DFT results

Compound & Space group & System & Method & Work function [eV] \\
\hline
N4 Sc1 Zr5 (401) & C2/m, no. 12 & - & GGA-PBEsol & 3.48 \\
Co2CrAl & Fm-3m & (110) surface & r²SCAN & 4.70 \\
Ag2 Bi2 Sr1 (111) & P4/nmm, no. 129 & - & r2SCAN+rVV10 & 4.06 \\
Ag1 Sc1 Sn2 (111) & P4/mmm, no. 123 & - & r²SCAN & 4.15 \\
As3 La1 Th2 (010) & Immm, no. 71 & - & r2SCAN+rVV10 & 3.01 \\
Bi4 Na1 Tl1 (001) & Cmcm, no. 63 & - & r2SCAN+rVV10 & 3.84 \\
Nb2 O3 (201) & C2/c, no. 15 & - & r²SCAN & 4.49 \\
Ru2 Sn1 U2 (111) & P4/mbm, no. 127 & - & r²SCAN & 3.45 \\
Cr1 Fe4 (001) & Fmmm, no. 69 & - & r²SCAN & 4.80 \\
Ho2Tl3 & P4/m & (310) surface & r²SCAN & 3.53 \\
Fe3 Ni1 (100) & Cmmm, no. 65 & - & r²SCAN & 4.13 \\
Cu2 Pd3 (103) & P4/mmm, no. 123 & - & r²SCAN & 4.90 \\